Q: What does transition-state theory on HSE06-D3(BJ)//r²SCAN+rVV10 with a ωB97M-V cluster correction give for the reaction Si-H* + ZrCl4 → Si-Cl* + ZrHCl3 (ligand's swap with surface hydrogen) on Si(100)-(2×1), with one H on each dimer atom (1.18 nm² cell) (remark: not checked against measurements; the products lie above the transition state)?
A: The log10 of the rate of crossing the barrier in s⁻¹ (from the gas at 1 Torr, per free site, 100 °C) is -7.5, the log10 of the rate of crossing the barrier in s⁻¹ (from the gas at 1 Torr, per free site, 200 °C) is -5.8, the log10 of the rate of crossing the barrier in s⁻¹ (from the gas at 1 Torr, per free site, 300 °C) is -4.6, the log10 of the rate of crossing the barrier in s⁻¹ (from the gas at 1 Torr, per free site, 400 °C) is -3.8, the log10 of the rate constant of crossing the barrier in s⁻¹ (from the adsorbed state, 100 °C) is -3.7 and the log10 of the rate constant of crossing the barrier in s⁻¹ (from the adsorbed state, 200 °C) is -0.4.